Calculated properties

compound  space group  theory  result
Fe1 Nb4 Si1  No. 124  DFT (r2SCAN)  volume 16.0 Å³ per atom
In8Al2P6Sb3As  Pm  PET-MAD-S 1.6 (machine-learned potential)  bulk modulus 58 GPa